Computed values

Fr2BeH4 in Pnma was studied in DFT-r2SCAN, where its electron mass (along a) equals 0.64 m_e, its electron mass (along b) equals 0.66 m_e and its electron mass (along c) equals 0.94 m_e.

Within r2SCAN+rVV10, Hg2AuInS4 in I-42m is found to have a field gradient Vzz (In) of -0.17 ×10²¹ V/m², a field gradient's asymmetry (In) of 0.00, a quadrupole coupling size (In) of 3.23 MHz, a highest NQR line (In) of 0.538 MHz, a field gradient Vzz (S) of 2.58 ×10²¹ V/m² and a field gradient's asymmetry (S) of 0.84.